HSE06 run on tetragonal HgK2Se2 in I4/mmm, #139 finished: computed min. direct gap = 2.66 eV
HSE06 run on rhombohedral NaKCl2 in R-3m, #166 finished: computed min. direct gap = 6.54 eV
HSE06 run on NaIn2AlTe4 in I222 finished: computed min. direct gap = 1.84 eV
HSE06 run on GaOF in Pna21 finished: computed min. direct gap = 4.74 eV